Simulation summary

compound & space group & functional & remark & formation energy [eV/atom] & measured \\
\hline
PbHg2ZnTe4 & R3m & DFT (PBEsol) & - & -0.16 & - \\
ZnGeAs$_2$ & Pna2$_1$ & rev-vdW-DF2 & doubtful: it includes the strain energy of another functional's geometry & -0.11 & ZnGeAs2 (I-42d): formation enthalpy -73.2 kJ/mol \\
La$_2$Pd$_2$Si & Immm & hybrid DFT (HSE06) & doubtful: it includes the strain energy of another functional's geometry & -0.97 & - \\
Li$_4$IrO$_4$ & C2/m & DFT (PBEsol) & not the ground state & -1.42 & - \\
Cd$_2$HgO$_3$ & R$\bar{3}$m & SevenNet-0 (machine-learned potential) & - & -0.84 & - \\
NiCuC$_4$N$_4$ & Cmcm & r²SCAN+D3(BJ) & - & 0.35 & - \\
TaVSn$_2$ & Imm2 & r²SCAN+D3(BJ) & - & 0.00 & - \\
Hf$_4$Si$_2$AsPTe$_4$ & I$\bar{4}$2m & HSE06+D3(BJ) & - & -0.97 & - \\
Hf$_3$Sn$_2$S$_5$Se$_5$ & P3m1 & HSE06+D3(BJ) & - & -1.23 & - \\
Y2HfP3 & P-3m1 & PET-OMAD-S (machine-learned potential) & - & -1.58 & - \\
Ti$_2$RhPtSi$_2$ & P$\bar{6}$m2 & MS-PBEl & - & -0.89 & - \\
MgZn$_4$Se$_3$Te$_2$ & Cm & SevenNet-0 (machine-learned potential) & - & -0.71 & - \\
Hf4AgCu & P4/mmm & DFT (PBEsol) & - & -0.14 & - \\
ScInO$_2$ & P6$_3$/mmc & SCAN & doubtful: it includes the strain energy of another functional's geometry & -2.61 & - \\
MgPb$_4$Te$_3$SSe & Cm & hybrid DFT (HSE06) & - & -0.60 & - \\
LaPdP & P$\bar{6}$m2 & hybrid DFT (HSE06) & doubtful: it includes the strain energy of another functional's geometry & -1.52 & - \\
Cs$_3$RbN$_6$I$_2$ & P4 & hybrid DFT (HSE06) & - & -0.64 & - \\
Ba2N2Te & C2/m & MS-PBEl & - & -0.96 & - \\
Hg2MgSTe2 & Cm & PET-MAD-S 1.6 (machine-learned potential) & - & -0.53 & - \\
AuIn$_5$ & P4/mmm & DFT (PBEsol) & - & -0.05 & - \\
AgSn$_2$Sb & R3m & optB88-vdW & doubtful: it includes the strain energy of another functional's geometry & 0.17 & - \\
anti-ThCr2Si2-type Er$_2$BiO$_2$ & - & DFT (r2SCAN) & - & -2.58 & - \\
BaSrPtGa & R3m & DFT (LDA) & doubtful: it relaxed to a cell whose proportions differ from the given one's by over 8% & -0.65 & - \\
ordered Zn$_{0.25}$Hg$_{0.75}$Se & I$\bar{4}$2m & WC & doubtful: it includes the strain energy of another functional's geometry & -0.33 & - \\
RbIrSe$_2$ & P$\bar{3}$m1 & WC & doubtful: it includes the strain energy of another functional's geometry & -0.60 & - \\
Ta3CuAl2 & Pm & hybrid DFT (HSE06) & doubtful: it includes the strain energy of another functional's geometry & -0.06 & - \\
Li$_2$HfCl$_6$ & R$\bar{3}$ & DFT (LDA) & - & -2.06 & - \\
AsSBr & P$\bar{1}$ & rVV10 & - & -0.48 & - \\
Ta$_2$Nb$_2$Mo$_3$Pt & Pmmm & DFT (r2SCAN) & - & -0.29 & - \\
Bi4O2S2TeSe & Cm & r²SCAN+D3(BJ) & - & -0.70 & - \\
Ca$_2$PSb$_2$ & Immm & MACE-MPA-0 (machine-learned potential) & - & -0.71 & - \\
Mg$_2$PtZn & P6$_3$/mmc & DFT (PBEsol) & - & -0.52 & - \\